First-principles data

Calculations on O<sub>3</sub>SnZr(21-31) surface (space group R3m) with r²SCAN yield a surface energy of 0.91 J/m².

With r²SCAN, we obtain for AsMgNa<sub>3</sub> (space group P4/nmm) an energy of formation of -0.45 eV per atom.

With r²SCAN, we obtain for DyNi4In (space group F-43m) (remark: 4f moments left out) a net moment of 0.00 μB per atom.

With r2SCAN+U, we obtain for CuO<sub>6</sub>Sr<sub>2</sub>Ta (space group C2/m) a calculated Kane energy of the transition across the least direct gap of 0.00 eV, a calculated height of the onset of absorption above the band gap of 0.13 eV, a birefringence at 589 nm of 0.345 and a refractive index at 589 nm of 1.72.

Calculations on Au<sub>2</sub>Sb<sub>2</sub>SeTe (space group P-1) with r2SCAN+rVV10 yield a net moment of 0.00 μB per atom.

With Boltzmann transport at a constant relaxation time (r2SCAN's bands fitted to HSE06's, with spin-orbit coupling), we obtain for CsMgBr3 (space group Pm-3m, cubic) (temperature: 600, bands: hse06, doping: 21) a peak power factor with holes at 600 K for 10 fs of 39.6 μW/(cm K²), a peak power factor with holes at 600 K for 10 fs along the best axis of 39.6 μW/(cm K²) and a ratio of the best axis's peak power factor with holes at 600 K to the worst axis's at that doping of 1.0.

Calculations on Ca<sub>3</sub>Co<sub>4</sub>Ge<sub>4</sub>(100) surface (space group I-43m) with r²SCAN yield a surface energy of 1.37 J/m².

With derived from AMSET without the carriers' screening of phonons (r2SCAN's bands fitted to HSE06's, with spin-orbit coupling), and from the phonons' Boltzmann equation (r2SCAN+rVV10), we obtain for ordered GeTe<sub>0.75</sub>S<sub>0.25</sub> (space group R-3m) (temperature: 300) a peak figure of merit with holes at 600 K for the lattice scaled from 300 K of 0.83.

With HSE06, we obtain for As<sub>4</sub>Th<sub>3</sub> (space group Pnma) a net moment of 0.00 μB per atom.

Calculations on osmium disilicide (OsSi<sub>2</sub>) (space group Cmce) with r²SCAN yield an electronic permittivity by r2SCAN of 15.43.

With r2SCAN+U, we obtain for Ni<sub>3</sub>O<sub>6</sub>Si (space group R3) a volume of 8.9 Å³ per atom.

With HSE06+D3, we obtain for Ge<sub>4</sub>MgS<sub>2</sub> (space group P2/m) a volume of 22.3 Å³ per atom.

With r²SCAN, we obtain for CsInSb<sub>4</sub> (space group Fdd2) an energy of formation of -0.26 eV per atom.

With r²SCAN, we obtain for Sc3Se4 (space group R-3m) a volume of 23.6 Å³ per atom.

Calculations on chalcopyrite lithium aluminum telluride with r2SCAN+rVV10 with the gap of HSE06, with independent particles yield a film's extinction coefficient k at 193 nm of 2.24 and a film's refractive index n at 193 nm of 2.09.

Calculations on Ge<sub>5</sub>N<sub>8</sub>Zn<sub>2</sub>(112) surface (space group P-42m) with r²SCAN (remark: may be polar) yield a surface energy of 1.80 J/m².

When V3O7 (C2/c) is measured, the density is 3.58 g/cm³. Calculations on trivanadium heptoxide (V<sub>3</sub>O<sub>7</sub>) (space group C2/c) with r2SCAN+U yield a density of 3.59 g/cm³ and an energy above competing phases of 1 meV/atom.

Calculations on NbBO4 (space group I41/amd) with DD-RSH-CAM with spin-orbit coupling yield a calculated band gap of 5.04 eV.

With r²SCAN, we obtain for the (023) surface of TaW2B (space group Cmcm) a work function of 4.77 eV.

Calculations on thallium metaborate (TlBO<sub>2</sub>) (space group P4<sub>1</sub>) with r²SCAN yield a density of 6.35 g/cm³, an energy above competing phases of -7 meV/atom and a cohesive energy of 5.46 eV/atom.

With r²SCAN, we obtain for the (131) surface plane of scandium nickel borocarbide (ScNi<sub>2</sub>B<sub>2</sub>C) (space group Cmcm) (no spin) a surface energy of 1.37 J/m².

Calculations on O<sub>4</sub>SnZr (space group Pmn2<sub>1</sub>) (temperature: 300, grain: 20) with Boltzmann equation in PET-MAD, on a structure that the potential relaxed and DFT didn't yield a share of the lattice thermal conductivity that is tunnelling between modes at 300 K by the Boltzmann equation in a learned potential of 3.37 %, a share of the heat-carrying phonons' scattering that is by four-phonon collisions at 300 K by the Boltzmann equation in a learned potential of 3.7 %, a free path beyond which half of the heat is carried at 300 K by the Boltzmann equation in a learned potential of 47.4 nm, a lattice thermal conductivity along a at 300 K by the Boltzmann equation in a learned potential of 28.53 W/(m K), a lattice thermal conductivity along b at 300 K by the Boltzmann equation in a learned potential of 16.01 W/(m K) and a lattice thermal conductivity along c at 300 K by the Boltzmann equation in a learned potential of 17.44 W/(m K).

With r2SCAN+rVV10, we obtain for Ag<sub>4</sub>Sn (space group P2<sub>1</sub>/m) a shear modulus of 30 GPa and a Young's modulus of 81 GPa.

Calculations on VOF3 (space group I41/a) with r2SCAN, from the elastic constants yield a longitudinal sound speed of a polycrystal of 3.18 km/s, a shear sound speed of a polycrystal of 2.03 km/s and a Debye temperature from the elastic constants of 267 K.